Calculated properties

With r2SCAN+D3(BJ)-ATM, we obtain for a P atom occupying a N lattice site (next to 6 Y) in YScN<sub>2</sub> [P-3m1] (on 1 of 24 sublattice sites) a substitution energy E<sub>sub</sub> of 3.37 eV.
With PBEsol, we obtain for Au substituting for Cu in a sheet of Cu2CrS4 (1 in 8) an IP of 5.28 eV.
Calculations on a (110)-oriented surface of zircon-type DyVO<sub>4</sub> (5.0 Å slab) with PET-OMat-S+D3(BJ) (machine-learned potential) yield an E<sub>surf</sub> of 0.95 J m-2.
Calculations on a (010)-oriented surface of PbCdSnTe<sub>3</sub> [Imm2] (9.4 Å slab) with BEEF-vdW yield an IP of 4.55 eV.
With SOGGA, we obtain for a (110)-oriented surface of V<sub>2</sub>Pt<sub>3</sub>Zn [P4/mmm] (7.7 Å slab) a work function Φ of 4.82 eV.
With r2SCAN, we obtain for Y<sub>2</sub>Pd<sub>4</sub>GaSn<sub>3</sub> [C222] a D(E) averaged from about 0.4 eV below to about 0.4 eV above E<sub>F</sub> of 0.472 states/eV per atom.
With PBEsol, we obtain for a (100)-oriented surface of Fe<sub>2</sub>RhAu [I4/mmm] (5.7 Å slab) a calculated energy gap of 0.00 eV.
With PBEsol, we obtain for Ir substituting for Si (site 2 of 3) in BaSi2 [Pnma] (1 in 16) an a of 8.650 Å, a b lattice parameter of 6.658 Å, a c-axis length of 11.49 Å, an average bond length at the dopant site (3 nearest neighbors) of 2.450 Å and a volume change per atom of -0.505 %.
With BEEF-vdW, we obtain for La<sub>2</sub>Ni<sub>2</sub>GeP [Amm2] a D(E) averaged from about 0.4 eV below to about 0.4 eV above E<sub>F</sub> of 0.683 states/eV per atom.
With r2SCAN, we obtain for a neutral Sr vacancy in Sr<sub>2</sub>AuCu<sub>3</sub>Sn<sub>4</sub> [P-4m2] (calculated in a cell of 30 atoms) a D(E) averaged from about 0.4 eV below to about 0.4 eV above E<sub>F</sub> of 0.417 states/eV per atom.
Calculations on a slab model of the (110) surface of PdNi<sub>2</sub>Zn<sub>3</sub> (≈8-Å-thick layer) with PBEsol yield an a of 3.900 Å, a b lattice parameter of 9.653 Å, an average nearest-neighbor distance of 2.460 Å and a separation of the outermost nuclei along the surface normal of 6.016 Å.
With LDA, we obtain for a (010)-oriented surface of FeN<sub>2</sub> [Pnnm] (9.1 Å slab) a work function Φ of 4.71 eV.